{"formula": "(10-10)-oriented LaCl₃ surface", "case": "top La atom (originally bonded to 8 Cl) carrying 2 CH3COO (the surface has 2 Cl fewer), 1.96 nm² cell", "xc": "r2SCAN+rVV10", "q_Bader(La) [e]": 2.20, "summed ligand Bader charge [e]": -1.44, "outward displacement Δz of the lanthanum atom [Å]": -0.06, "d_min(La–surface) [Å]": 2.90, "number of bonds anchoring the lanthanum atom to the surface that remain": 6}